{"formula": "K2AuF4", "sg": "C2/m", "xc": "PBE+D3(BJ)", "remark": "doubtful: it includes the strain energy of another functional's geometry", "ΔEf [eV/atom]": -1.9}
{"formula": "V6Pd16Ge7", "sg": "I-42m, no. 121", "xc": "GGA-PBE", "ΔEf [eV/atom]": -0.3}
{"formula": "IrPdSi2", "sg": "Pmn2_1, no. 31", "xc": "r²SCAN", "remark": "doubtful: it includes the strain energy of another functional's geometry", "ΔEf [eV/atom]": -0.7}
{"formula": "InGa5As3Sb3", "sg": "Cm", "xc": "PET-OMat-S (machine-learned potential)", "ΔEf [eV/atom]": -0.2}
{"formula": "TiMoN2", "sg": "P-3m1", "case": "P-3m1 order with 62% unlike pairs", "xc": "GGA-PBE", "ΔEf [eV/atom]": -1.0}
{"formula": "KLaHf2Se6", "sg": "P4/mmm, no. 123", "xc": "PET-OMat-S (machine-learned potential)", "ΔEf [eV/atom]": -1.3}
{"formula": "BaSrRu2O6", "sg": "Amm2", "xc": "GGA-PBE", "remark": "doubtful: it includes the strain energy of another functional's geometry", "ΔEf [eV/atom]": -1.7}
{"formula": "InBSeF4", "sg": "F-43m, no. 216", "xc": "GGA-PBE", "ΔEf [eV/atom]": -1.9}
{"formula": "Ta2Se5", "sg": "I4/mmm, no. 139", "xc": "r2SCAN+rVV10", "remark": "doubtful: it includes the strain energy of another functional's geometry", "ΔEf [eV/atom]": -0.3}
{"formula": "Ge2SbNbO6", "sg": "Amm2, no. 38", "xc": "MACE-MPA-0 (machine-learned potential)", "ΔEf [eV/atom]": -1.6}
{"formula": "TiSiC2", "sg": "P63mc", "xc": "PET-OMAD-S (machine-learned potential)", "ΔEf [eV/atom]": -0.1}
{"formula": "MgGeO3", "sg": "R32", "xc": "GGA-PBE", "ΔEf [eV/atom]": -2.1, "experiment": "MgGeO3 (phase not stated): formation enthalpy -1208.3 kJ/mol (298 K)"}